DFT (r2SCAN) run on hexagonal CeCuIn [P-62m, hexagonal], (11-21) face finished: surface energy γ = 1.01 J m⁻²
DFT (r2SCAN) run on orthorhombic ScMn2B [Cmcm, orthorhombic], (010) face finished: surface energy γ = 1.92 J m⁻²
DFT (r2SCAN) run on tetragonal WFe2 [I4/mmm, tetragonal], (103) face finished: surface energy γ = 3.03 J m⁻²
DFT (r2SCAN) run on B2 CoAl [Pm-3m, cubic], (111) face finished: surface energy γ = 2.61 J m⁻²
DFT (r2SCAN) run on orthorhombic TiPt2 [Immm, orthorhombic], (001) face finished: surface energy γ = 2.09 J m⁻²
r2SCAN+rVV10 run on β-Na2S2 [P63/mmc, hexagonal], (20-21) face (remark: may be polar) finished: surface energy γ = 0.52 J m⁻²
DFT (r2SCAN) run on Sr2O(CN2) [Pnma], (111) surface finished: surface energy γ = 0.65 J m⁻²
r2SCAN+rVV10 run on triclinic NaHoCl4 [P-1, triclinic], (010) face finished: surface energy γ = 0.32 J m⁻²
r2SCAN+D4 run on monoclinic C2Te2F6 [P21/c, monoclinic], (11-1) face finished: surface energy γ = 0.10 J m⁻²
DFT (r2SCAN) run on orthorhombic TbCuSi2 [Cmcm, orthorhombic], (131) face finished: surface energy γ = 1.17 J m⁻²
DFT (r2SCAN) run on Y10NiAl3 [P63/mmc], (10-12) surface finished: surface energy γ = 1.18 J m⁻²
DFT (r2SCAN) run on monticellite (CaMgSiO4) [Pnma], (100) surface finished: surface energy γ = 1.17 J m⁻²